Computed values

Calculations on the reaction Ru(CH3C(O)CHC(CH2)O)(acac)2* → Ru(acac)2* + CH3C(O)CHC(CH2)O* on Ru(10-15) (acac: acetylacetonate) with RPBE//rev-vdW-DF2 yield an Ea from the adsorbed reactant of 0.36 eV.
Calculations on the elementary step COOH* + * → CO* + OH* on Mo(110) with optB88-vdW//rev-vdW-DF2 (remark: the same calculation in rev-vdW-DF2 missed its lab check) yield an Ea from the adsorbed reactant of 0.32 eV.
With rev-vdW-DF2, we obtain for the reaction Ir(MeCp)(cod)* → Ir(cyclo[CCH2CH2CHCHCH2CH2CH])(MeCp)* + H* on Ir(111) precovered with 0.6 (MeCp) per nm² (1.61 nm² cell, cod: 1,5-cyclooctadiene) (remark: this method missed its lab check on clean surfaces' barriers) an Ea from the adsorbed reactant of 0.54 eV.
With rev-vdW-DF2, we obtain for the reaction cyclo[CH2CH2CH2CH2CHCH]* → cyclo[CH2CH2CH2CHCHCH]* + H* on Al-terminated γ-TiAl(110) (remark: this method missed its lab check) an Ea from the adsorbed reactant of 1.18 eV and an ETS − E(gas-phase reactant) of 0.60 eV.
With optB88-vdW//rev-vdW-DF2, we obtain for the H-transfer step from adsorbed CH3CH2OH to the Rh(111) surface, CH3CH2OH* → CH2CH2OH* + H* (remark: the same calculation in rev-vdW-DF2 missed its lab check) an Ea from the adsorbed reactant of 0.74 eV and an ETS − E(gas-phase reactant) of -0.07 eV.